First-principles data

Crystal & Space group & Functional & Remark & Result \\
\hline
LaY₄LiS₈ & I4̄, no. 82 & MACE-MPA-0 (machine-learned potential) & - & Voigt–Reuss–Hill shear modulus 31.44 GPa; VRH Young's modulus 82.70 GPa; elastic tensor component C11 137.3 GPa; elastic tensor component C12 43.64 GPa; elastic tensor component C13 40.80 GPa; elastic tensor component C33 146.9 GPa \\
MgLa₃O & Pm3̄m, no. 221 & MACE-MPA-0 (machine-learned potential) & - & Voigt–Reuss–Hill shear modulus 27.58 GPa; VRH Young's modulus 70.40 GPa; elastic tensor component C11 83.19 GPa; elastic tensor component C12 37.10 GPa; elastic tensor component C44 31.09 GPa; Poisson's ratio ν_H in the Hill approximation 0.276 \\
YCu3Zn2 & Cmmm & PET-MAD-S 1.6 (machine-learned potential) & - & Voigt–Reuss–Hill shear modulus 43.39 GPa; VRH Young's modulus 113.1 GPa; Poisson's ratio ν_H in the Hill approximation 0.303; polycrystalline P-wave velocity 4.551 km/s; transverse wave speed c_T in a polycrystalline solid 2.417 km/s; Debye temperature derived from elastic moduli 324.0 K \\
Sr₃SeTe₂ & Immm, no. 71 & PET-OMat-S (machine-learned potential) & - & Voigt–Reuss–Hill shear modulus 21.93 GPa; VRH Young's modulus 54.49 GPa; Poisson's ratio ν_H in the Hill approximation 0.243; polycrystalline P-wave velocity 3.737 km/s; transverse wave speed c_T in a polycrystalline solid 2.178 km/s; Debye temperature derived from elastic moduli 218.3 K \\
In2Ga2As3Sb & R3m & PET-OMAD-S (machine-learned potential) & - & Voigt–Reuss–Hill shear modulus 27.06 GPa; VRH Young's modulus 69.43 GPa; elastic tensor component C11 93.88 GPa; elastic tensor component C12 34.27 GPa; elastic tensor component C13 29.63 GPa; elastic tensor component C33 104.7 GPa \\
Zn₃CdHg₂Se₄Te₂ & Cm, no. 8 & Stillinger-Weber (force field) & - & Voigt–Reuss–Hill shear modulus 22.87 GPa; VRH Young's modulus 60.76 GPa; maximum zone-centre phonon frequency ω_max of the modelled cell 310.9 cm⁻¹; mixing energy relative to Cd₂HgSe₂Te and Zn₂HgSe₂Te in the P3m1 structure 6.481 meV per atom; Poisson's ratio ν_H in the Hill approximation 0.328; polycrystalline P-wave velocity 3.679 km/s \\
PdCuZn & I4mm & PET-OMAD-S (machine-learned potential) & - & Voigt–Reuss–Hill shear modulus 40.97 GPa; VRH Young's modulus 112.8 GPa; elastic tensor component C11 174.0 GPa; elastic tensor component C12 139.5 GPa; elastic tensor component C13 146.3 GPa; elastic tensor component C33 159.6 GPa \\
Ba4YLu3O10 & C2 & PBEsol & - & Voigt–Reuss–Hill shear modulus 45.17 GPa; VRH Young's modulus 117.0 GPa; maximum zone-centre phonon frequency ω_max of the modelled cell 645.5 cm⁻¹; mixing energy relative to Ba₂Lu₂O₅ and Ba₂Y₂O₅ in the Ima2 structure -1.835 meV per atom; Poisson's ratio ν_H in the Hill approximation 0.295; polycrystalline P-wave velocity 4.730 km/s \\
ZnAl₃ & P6̄m2, no. 187 & PET-OMAD-S (machine-learned potential) & - & Voigt–Reuss–Hill shear modulus 10.66 GPa; VRH Young's modulus 30.58 GPa; elastic tensor component C11 106.0 GPa; elastic tensor component C12 68.85 GPa; elastic tensor component C13 56.97 GPa; elastic tensor component C33 126.2 GPa \\
BaSr3Au2O4I2 & Cm & PBEsol & - & Voigt–Reuss–Hill shear modulus 16.73 GPa; VRH Young's modulus 44.87 GPa; maximum zone-centre phonon frequency ω_max of the modelled cell 589.3 cm⁻¹; mixing energy relative to Ba₂AuO₂I and Sr₂AuO₂I in the R3̄m structure 4.876 meV per atom; Poisson's ratio ν_H in the Hill approximation 0.341; polycrystalline P-wave velocity 3.354 km/s \\
LaPtSb & P6₃/mmc, no. 194 & PBEsol & - & Voigt–Reuss–Hill shear modulus 34.16 GPa; VRH Young's modulus 91.79 GPa; elastic tensor component C11 182.2 GPa; elastic tensor component C12 127.5 GPa; elastic tensor component C13 58.20 GPa; elastic tensor component C33 104.0 GPa \\
Ta₂Mo₃IrAl₂ & P4mm, no. 99 & MACE-MPA-0 (machine-learned potential) & - & Voigt–Reuss–Hill shear modulus 59.42 GPa; VRH Young's modulus 162.0 GPa; elastic tensor component C11 259.9 GPa; elastic tensor component C12 166.7 GPa; elastic tensor component C13 157.1 GPa; elastic tensor component C33 300.3 GPa \\
Al2SSe2 & Cc & PET-OMAD-S+D3(BJ) (machine-learned potential) & - & Voigt–Reuss–Hill shear modulus 24.99 GPa; VRH Young's modulus 61.91 GPa; Poisson's ratio ν_H in the Hill approximation 0.238; polycrystalline P-wave velocity 4.479 km/s; transverse wave speed c_T in a polycrystalline solid 2.625 km/s; Debye temperature derived from elastic moduli 307.7 K \\
Pt₈AgAu & P2/m, no. 10 & EAM (force field) & - & Voigt–Reuss–Hill shear modulus 50.49 GPa; VRH Young's modulus 140.9 GPa; Poisson's ratio ν_H in the Hill approximation 0.395; polycrystalline P-wave velocity 3.800 km/s; transverse wave speed c_T in a polycrystalline solid 1.581 km/s; Debye temperature derived from elastic moduli 214.3 K \\
Sc₂TiGeO₇ & Cm, no. 8 & PET-OMAD-S (machine-learned potential) & - & Voigt–Reuss–Hill shear modulus 49.32 GPa; VRH Young's modulus 132.4 GPa; maximum zone-centre phonon frequency ω_max of the modelled cell 931.7 cm⁻¹; Poisson's ratio ν_H in the Hill approximation 0.343; polycrystalline P-wave velocity 7.330 km/s; transverse wave speed c_T in a polycrystalline solid 3.587 km/s \\
Mg2Cd3ZnSe6 & C222 & PET-OMAD-S (machine-learned potential) & - & Voigt–Reuss–Hill shear modulus 15.73 GPa; VRH Young's modulus 42.75 GPa; Poisson's ratio ν_H in the Hill approximation 0.359; polycrystalline P-wave velocity 3.847 km/s; transverse wave speed c_T in a polycrystalline solid 1.803 km/s; Debye temperature derived from elastic moduli 202.8 K \\
RhAl₃ & Pm3̄n, no. 223 & PET-OMat-S (machine-learned potential) & - & Voigt–Reuss–Hill shear modulus 84.31 GPa; VRH Young's modulus 209.9 GPa; relative energy vs. the P63/mmc polymorph 40.24 meV per atom; Poisson's ratio ν_H in the Hill approximation 0.245; polycrystalline P-wave velocity 6.951 km/s; transverse wave speed c_T in a polycrystalline solid 4.040 km/s \\
ordered W₀.₅Mo₀.₅Pt & Pmmm, no. 47 & PET-OMAD-S (machine-learned potential) & - & Voigt–Reuss–Hill shear modulus 155.3 GPa; VRH Young's modulus 396.3 GPa; Poisson's ratio ν_H in the Hill approximation 0.276; polycrystalline P-wave velocity 5.194 km/s; transverse wave speed c_T in a polycrystalline solid 2.889 km/s; Debye temperature derived from elastic moduli 388.8 K \\
chalcopyrite CdSiAs₂ & - & r²SCAN & - & Voigt–Reuss–Hill shear modulus 34.83 GPa; VRH Young's modulus 89.41 GPa; elastic tensor component C11 105.5 GPa; elastic tensor component C12 49.81 GPa; elastic tensor component C13 55.23 GPa; elastic tensor component C33 89.25 GPa \\
HfTaTi2N4 & Pmmm & PET-MAD-S 1.6 (machine-learned potential) & - & Voigt–Reuss–Hill shear modulus 123.5 GPa; VRH Young's modulus 318.5 GPa; Poisson's ratio ν_H in the Hill approximation 0.289; polycrystalline P-wave velocity 6.395 km/s; transverse wave speed c_T in a polycrystalline solid 3.482 km/s; Debye temperature derived from elastic moduli 529.5 K \\
Nb3TiC2Sn2 & P3m1 & PET-OMAD-S (machine-learned potential) & - & Voigt–Reuss–Hill shear modulus 77.90 GPa; VRH Young's modulus 199.1 GPa; elastic tensor component C11 238.0 GPa; elastic tensor component C12 91.82 GPa; elastic tensor component C13 112.7 GPa; elastic tensor component C33 236.2 GPa \\
CaLaCoGa & F-43m & PET-OMat-S (machine-learned potential) & not the ground state & Voigt–Reuss–Hill shear modulus 21.15 GPa; VRH Young's modulus 54.64 GPa; elastic tensor component C11 65.70 GPa; elastic tensor component C12 32.70 GPa; elastic tensor component C44 24.98 GPa; Poisson's ratio ν_H in the Hill approximation 0.292 \\
HfAu3S4 & P-43m & PET-OMat-S (machine-learned potential) & - & Voigt–Reuss–Hill shear modulus 16.17 GPa; VRH Young's modulus 41.30 GPa; elastic tensor component C11 61.33 GPa; elastic tensor component C12 15.70 GPa; elastic tensor component C44 12.80 GPa; Poisson's ratio ν_H in the Hill approximation 0.277 \\
ScZrPSe & R3m, no. 160 & PET-MAD-S 1.6 (machine-learned potential) & - & Voigt–Reuss–Hill shear modulus 55.89 GPa; VRH Young's modulus 140.2 GPa; elastic tensor component C11 162.4 GPa; elastic tensor component C12 47.44 GPa; elastic tensor component C13 63.90 GPa; elastic tensor component C33 185.2 GPa \\
MoRhAl & I4mm, no. 107 & PET-OMat-S (machine-learned potential) & - & Voigt–Reuss–Hill shear modulus 98.46 GPa; VRH Young's modulus 254.4 GPa; Poisson's ratio ν_H in the Hill approximation 0.292; polycrystalline P-wave velocity 6.223 km/s; transverse wave speed c_T in a polycrystalline solid 3.374 km/s; Debye temperature derived from elastic moduli 460.1 K \\
Y₂SiMoO₈ & I4̄, no. 82 & CHGNet 0.3.0+D3(BJ) (machine-learned potential) & doubtful: the cell is unstable against strain in DFT & Voigt–Reuss–Hill shear modulus 38.79 GPa; VRH Young's modulus 108.1 GPa; elastic tensor component C11 247.2 GPa; elastic tensor component C12 162.9 GPa; elastic tensor component C13 117.6 GPa; elastic tensor component C33 232.0 GPa \\
BaMgNa₂V₂O₈ & P3̄, no. 147 & PBEsol & - & Voigt–Reuss–Hill shear modulus 36.30 GPa; VRH Young's modulus 93.52 GPa; elastic tensor component C11 125.3 GPa; elastic tensor component C12 57.75 GPa; elastic tensor component C13 40.94 GPa \\
Y2AsTe & R-3m & PET-MAD-S 1.6 (machine-learned potential) & - & Voigt–Reuss–Hill shear modulus 37.26 GPa; VRH Young's modulus 92.55 GPa; elastic tensor component C11 108.7 GPa; elastic tensor component C12 29.45 GPa; elastic tensor component C13 41.26 GPa; elastic tensor component C33 96.49 GPa \\
BaCu₂P₄ & I4/mmm, no. 139 & MACE-MPA-0 (machine-learned potential) & - & Voigt–Reuss–Hill shear modulus 10.76 GPa; VRH Young's modulus 30.55 GPa; elastic tensor component C11 70.29 GPa; elastic tensor component C12 69.65 GPa; elastic tensor component C13 49.83 GPa; elastic tensor component C33 89.77 GPa \\
AuCuGa2Se4 & I-4 & PBEsol & - & Voigt–Reuss–Hill shear modulus 24.00 GPa; VRH Young's modulus 64.48 GPa; elastic tensor component C11 90.13 GPa; elastic tensor component C12 58.77 GPa; elastic tensor component C13 58.15 GPa; elastic tensor component C33 87.66 GPa \\
Cu2TlAlSeS3 & P1 & SevenNet-l3i5 (machine-learned potential) & - & Voigt–Reuss–Hill shear modulus 20.75 GPa; VRH Young's modulus 56.31 GPa; maximum zone-centre phonon frequency ω_max of the modelled cell 394.1 cm⁻¹; mixing energy relative to Cu₂TlAlSe₄ and Cu₂TlAlS₄ in the I4̄ structure 0.050 meV per atom; Poisson's ratio ν_H in the Hill approximation 0.357; polycrystalline P-wave velocity 4.260 km/s \\
CdRu2Al3 & P4/mmm & PET-OMAD-S (machine-learned potential) & - & Voigt–Reuss–Hill shear modulus 75.82 GPa; VRH Young's modulus 193.3 GPa; elastic tensor component C11 261.7 GPa; elastic tensor component C12 100.0 GPa; elastic tensor component C13 105.3 GPa; elastic tensor component C33 168.8 GPa \\